| crystal | space group | method | result |
|---|---|---|---|
| Ag3TaTe2Se2 | Cmm2, No. 35 | r2SCAN and r2SCAN+rVV10 | highest polar longitudinal frequency 258 cm-1 |
| K2AuAsS4 | P21/m, No. 11 | r2SCAN+rVV10 | isochoric specific heat at 298 K 0.383 J/(g K) |
| SrYAl3O7 | Cmm2, No. 35 | r2SCAN | elastic constant (C11) 257 GPa; elastic constant (C12) 68.7 GPa; elastic constant (C13) 76.1 GPa; elastic constant (C22) 208 GPa; elastic constant (C23) 60.1 GPa; elastic constant (C33) 204 GPa |
| CaAlSiH | P3m1, No. 156 | r2SCAN | mean longitudinal polar phonon 49 meV |